First-principles data

Calculations on ScTaO₄ (I4̄m2) (uniaxial ε_[100] = +3%, ε⊥ = 0) with GLLB-SC yield an average electron effective mass of 0.67 m_0. With DFT-PBEsol, we obtain for Mg2Zn3O5 (Imm2) (+0.5% biaxial strain in the (001) plane) an average electron effective mass of 0.24 m_0. With DFT-PBEsol, we obtain for Bi₄PO₄I (C2/m) (remark: doubtful: the gap is so narrow that the bands may be inverted) an average electron effective mass of 0.13 m_0. With DFT-r2SCAN, we obtain for AlNbO₄ (P4̄m2) (with the lattice vectors of ScNbO₄) (remark: doubtful) an average electron effective mass of 0.72 m_0. With optB88-vdW, we obtain for SrPbSbI (R3m) an average electron effective mass of 0.28 m_0. Calculations on Sr₂ZrTiO₆ (P4/mmm) with DFT-PBEsol yield an average electron effective mass of 0.58 m_0. Calculations on CsLuC₂O₆ (C2/c) (under 10 GPa pressure) with MS2 yield an average electron effective mass of 1.39 m_0. Calculations on GeSi2N4 (Cc) with GFN1-xTB (tight binding) yield an average electron effective mass of 0.70 m_0. Calculations on SrGeMoO₆ (P312) with rVV10 yield an average electron effective mass of 0.76 m_0. Calculations on Li₂PbMgP₂O₈ (P3̄) (uniaxial ε_[112̄0] = +1.6%, ε⊥ = 0) with DFT (LDA) (remark: doubtful) yield an average electron effective mass of 0.71 m_0. With DFT-PBE, we obtain for Hf₂N₂O (Cmc2₁) an average electron effective mass of 0.86 m_0. With DFT (LDA), we obtain for ordered Ge₀.₁₂₅Si₀.₈₇₅ (Pmm2) (applied [100]–[010] shear of +1.5%) (remark: doubtful: the k-points may have missed a band edge, or a crossing of bands) an average electron effective mass of 0.35 m_0. Calculations on chalcopyrite MgSnAs₂ with r2SCAN+D3(BJ) yield an average electron effective mass of 0.09 m_0. Calculations on K₂TaNbO₆ (P4/mmm) with r2SCAN+rVV10 (remark: doubtful) yield an average electron effective mass of 0.42 m_0. With DFT-r2SCAN, we obtain for InGaSeTe (Ima2) (remark: doubtful) an average electron effective mass of 0.24 m_0. With rev-vdW-DF2, we obtain for GeBi₃SbTe₇ (P3m1) an average electron effective mass of 0.12 m_0. With PBEsol+D3(BJ), we obtain for NaCdHBr₂ (Pmmm) (with the lattice vectors of NaZnHBr₂) an average electron effective mass of 0.57 m_0. In experiments on Si3N4 (amorphous), the electron mass is 0.5 m_e (film, approximate value). With GFN1-xTB (tight binding), we obtain for beta-Si₃N₄ (-0.5% uniaxial deformation along [0001]) an average electron effective mass of 1.24 m_0. Calculations on CdHg₅Te₆ (P1) with DFT-r2SCAN yield an average electron effective mass of 0.34 m_0. Calculations on Pb2Nb2O7 (Fd-3m) (-0.8% biaxial strain in the (001) plane) with DFT (LDA) yield an average electron effective mass of 0.92 m_0. Calculations on wolframite-type MgWO4 (P2/c) with AM05 (remark: doubtful: the differences between the cells may be largely numerical noise or rounding) yield an average electron effective mass of 2.22 m_0. With RPBE, we obtain for cubic Cs₃AlF₆ (Fm3̄m) (-1% uniaxial deformation along [111]) an average electron effective mass of 0.45 m_0. With r2SCAN+D3(BJ), we obtain for orthorhombic SiSe₂ (+1.5% (100) biaxial strain) an average electron effective mass of 0.70 m_0. Calculations on Li₆NBr₃ (I4/m) with DFT-PBE yield an average electron effective mass of 0.35 m_0. Calculations on ordered Ge₀.₅Si₀.₅O₂ (Fmmm) (under 16 GPa pressure) with DFT-PBEsol yield an average electron effective mass of 0.62 m_0. Calculations on alpha-CsPbBr₃ with DFT-PBEsol yield an average electron effective mass of 0.19 m_0. Calculations on SnSeS (P1) (+1% (001) biaxial strain) with r2SCAN+D3(BJ) yield an average electron effective mass of 0.33 m_0. Calculations on Sr₂AlTaO₆ (P4/mmm) (+1% (001) biaxial strain) with SCAN (remark: doubtful) yield an average electron effective mass of 0.44 m_0. With DFT-PBE, we obtain for ordered Ge₀.₄Si₀.₆ (R3̄m) (remark: doubtful: the gap is so narrow that the bands may be inverted) an average electron effective mass of 0.29 m_0. Calculations on Ba₂ZrPbO₆ (P4/mmm) with DFT (LDA) yield an average electron effective mass of 0.31 m_0. Calculations on In₇P₆As (R3m) with LAK yield an average electron effective mass of 0.10 m_0. As measured, CuAlS2 (I-42d) has an electron mass of 0.12 m_e (single crystal, exciton reflectivity analysis). With PBE+D3(BJ), we obtain for chalcopyrite CuAlS2 (I-42d) an average electron effective mass of 0.20 m_0.